Simulation summary

At the DFT-PBEsol level, SnPb4S5 (1 1 0) (I4/m) (slab thickness = 13.1 Å) shows an electron affinity of 3.49 eV.
At the DFT-PBEsol level, a neutral V vacancy in VRu2Zn (Fm-3m) (32-atom cell) shows an electronic density of states near the Fermi level (within about 0.4 eV) of 0.885 states/eV per atom.
At the DFT-r2SCAN level, MgScPt (P31m) shows an electronic density of states near the Fermi level (within about 0.4 eV) of 0.710 states/eV per atom.
According to DFT-PBEsol, P substituting for Cu in Ba2CuO3 (Immm) (11.1% P) has an electronic density of states near the Fermi level (within about 0.4 eV) of 0.166 states/eV per atom.
According to DFT (LDA), ordered ScTa0.5Nb0.5O4 (I-4) (remark: doubtful: it includes the strain energy of another functional's geometry) has a ScNbO4–ScTaO4 mixing energy (I41/a endmembers as reference) of 0.283 meV atom⁻¹.
At the mBEEF level, Cd2ZnBe2SSe4 (Cm) (remark: doubtful: it includes the strain energy of another functional's geometry) shows a Be2Cd3SSe4–Be2Zn3SSe4 mixing energy (Imm2 endmembers as reference) of 6.744 meV atom⁻¹.
According to DFT-HSE06, Fe2GdB2 (I4/mmm) has a calculated bandgap of 0.00 eV.
According to DFT-r2SCAN, AlYCO (P63mc) has a lattice parameter a of 3.439 Å and a c-axis length of 10.45 Å.